DFT results

Within scalar-relativistic r2SCAN, a neutral Ar atom interacting with a neutral W atom in vacuum (Φ = V/VC, with VC the bare-nucleus Coulomb repulsion, lowest electronic state found) (remark: not checked against measurements) is found to have a screening function (0.7 Å apart) of 0.0214, a screening function (0.8 Å apart) of 0.0149 and a screening function (0.9 Å apart) of 0.0104.

Within scalar-relativistic r2SCAN, a neutral Sr atom interacting with a neutral I atom in vacuum (Φ = V/VC, with VC the bare-nucleus Coulomb repulsion, lowest electronic state found) (remark: not checked against measurements) is found to have a screening function (2.4 Å apart) of -0.000135 and a screening function (2.6 Å apart) of -0.000261.

a neutral Au atom interacting with a neutral Hg atom in vacuum (Φ = V/VC, with VC the bare-nucleus Coulomb repulsion, lowest electronic state found) was studied in scalar-relativistic r2SCAN (remark: not checked against measurements), where its screening function (0.45 Å apart) equals 0.0407, its screening function (0.5 Å apart) equals 0.0314, its screening function (0.6 Å apart) equals 0.0197, its screening function (0.7 Å apart) equals 0.0130, its screening function (0.8 Å apart) equals 0.00870 and its screening function (0.9 Å apart) equals 0.00596.

Within scalar-relativistic r2SCAN, an isolated pair of neutral Xe and W atoms (lowest electronic state found, the interaction energy over the bare nuclei's repulsion) (remark: not checked against measurements; lacks spin-orbit coupling, which matters here) is found to have a screening function (2 Å apart) of 0.000230, a screening function (2.2 Å apart) of 0.000125, a screening function (2.4 Å apart) of 6.06e-05, a screening function (2.6 Å apart) of 2.8e-05, a screening function (2.8 Å apart) of 1.18e-05 and a screening function (3 Å apart) of 3.73e-06.

a neutral K atom interacting with a neutral Re atom in vacuum (Φ = V/VC, with VC the bare-nucleus Coulomb repulsion, lowest electronic state found) was studied in scalar-relativistic r2SCAN (remark: not checked against measurements), where its screening function (0.3 Å apart) equals 0.120, its screening function (0.35 Å apart) equals 0.0933, its screening function (0.4 Å apart) equals 0.0734, its screening function (0.45 Å apart) equals 0.0580, its screening function (0.5 Å apart) equals 0.0463 and its screening function (0.6 Å apart) equals 0.0307.

an isolated pair of neutral Sn and Ba atoms (lowest electronic state found, the interaction energy over the bare nuclei's repulsion) was studied in scalar-relativistic r2SCAN (remark: not checked against measurements), where its screening function (2.4 Å apart) equals 1.68e-05, its screening function (2.6 Å apart) equals -5.85e-05 and its screening function (2.8 Å apart) equals -0.000102.

Within scalar-relativistic r2SCAN, a neutral As atom interacting with a neutral Pd atom in vacuum (Φ = V/VC, with VC the bare-nucleus Coulomb repulsion, lowest electronic state found) (remark: not checked against measurements) is found to have a screening function (0.7 Å apart) of 0.0226, a screening function (0.8 Å apart) of 0.0159, a screening function (0.9 Å apart) of 0.0112, a screening function (1 Å apart) of 0.00775, a screening function (1.1 Å apart) of 0.00521 and a screening function (1.2 Å apart) of 0.00346.

a neutral As atom interacting with a neutral Au atom in vacuum (Φ = V/VC, with VC the bare-nucleus Coulomb repulsion, lowest electronic state found) was studied in scalar-relativistic r2SCAN (remark: not checked against measurements), where its screening function (1.4 Å apart) equals 0.00114, its screening function (1.5 Å apart) equals 0.000717, its screening function (1.6 Å apart) equals 0.000423, its screening function (1.8 Å apart) equals 7.49e-05, its screening function (2 Å apart) equals -8.6e-05 and its screening function (2.2 Å apart) equals -0.000150.

Within scalar-relativistic r2SCAN, a neutral Sc atom interacting with a neutral Br atom in vacuum (Φ = V/VC, with VC the bare-nucleus Coulomb repulsion, lowest electronic state found) (remark: not checked against measurements) is found to have a screening function (1.2 Å apart) of 0.00614, a screening function (1.3 Å apart) of 0.00449, a screening function (1.4 Å apart) of 0.00310, a screening function (1.5 Å apart) of 0.00203, a screening function (1.6 Å apart) of 0.00122 and a screening function (1.8 Å apart) of 0.000127.

Within scalar-relativistic r2SCAN, a neutral Be atom interacting with a neutral Rh atom in vacuum (Φ = V/VC, with VC the bare-nucleus Coulomb repulsion, lowest electronic state found) (remark: not checked against measurements) is found to have a screening function (1.5 Å apart) of -0.000349 and a screening function (1.6 Å apart) of -0.00106.

a neutral Si atom interacting with a neutral Rh atom in vacuum (Φ = V/VC, with VC the bare-nucleus Coulomb repulsion, lowest electronic state found) was studied in scalar-relativistic r2SCAN (remark: not checked against measurements), where its screening function (0.5 Å apart) equals 0.0649, its screening function (0.6 Å apart) equals 0.0444, its screening function (0.7 Å apart) equals 0.0314, its screening function (0.8 Å apart) equals 0.0224, its screening function (0.9 Å apart) equals 0.0157 and its screening function (1 Å apart) equals 0.0106.

Within scalar-relativistic r2SCAN, a neutral Cr atom interacting with a neutral Ba atom in vacuum (Φ = V/VC, with VC the bare-nucleus Coulomb repulsion, lowest electronic state found) (remark: not checked against measurements) is found to have a screening function (2.2 Å apart) of 8.73e-05, a screening function (2.4 Å apart) of 1.9e-05, a screening function (2.6 Å apart) of -2.16e-05 and a screening function (2.8 Å apart) of -5.93e-05.

an isolated pair of neutral Ne and Co atoms (lowest electronic state found, the interaction energy over the bare nuclei's repulsion) was studied in scalar-relativistic r2SCAN (remark: not checked against measurements; r2SCAN's free Co atom has a configuration that isn't the lowest in CCSD(T)), where its screening function (1.3 Å apart) equals 0.00325, its screening function (1.4 Å apart) equals 0.00217, its screening function (1.5 Å apart) equals 0.00147, its screening function (1.6 Å apart) equals 0.000971, its screening function (1.8 Å apart) equals 0.000435 and its screening function (2 Å apart) equals 0.000208.

Within scalar-relativistic r2SCAN, a neutral Ar atom interacting with a neutral Rh atom in vacuum (Φ = V/VC, with VC the bare-nucleus Coulomb repulsion, lowest electronic state found) (remark: not checked against measurements) is found to have a screening function (0.6 Å apart) of 0.0432, a screening function (0.7 Å apart) of 0.0304, a screening function (0.8 Å apart) of 0.0207, a screening function (0.9 Å apart) of 0.0140, a screening function (1 Å apart) of 0.00960 and a screening function (1.1 Å apart) of 0.00675.

an isolated pair of neutral Ne and Bi atoms (lowest electronic state found, the interaction energy over the bare nuclei's repulsion) was studied in scalar-relativistic r2SCAN (remark: not checked against measurements), where its screening function (0.25 Å apart) equals 0.167, its screening function (0.3 Å apart) equals 0.129, its screening function (0.35 Å apart) equals 0.102, its screening function (0.4 Å apart) equals 0.0821, its screening function (0.45 Å apart) equals 0.0665 and its screening function (0.5 Å apart) equals 0.0541.

Within scalar-relativistic r2SCAN, an isolated pair of neutral K and Ca atoms (lowest electronic state found, the interaction energy over the bare nuclei's repulsion) (remark: not checked against measurements) is found to have a screening function (0.2 Å apart) of 0.272, a screening function (0.25 Å apart) of 0.219, a screening function (0.3 Å apart) of 0.175, a screening function (0.35 Å apart) of 0.140, a screening function (0.4 Å apart) of 0.114 and a screening function (0.45 Å apart) of 0.0943.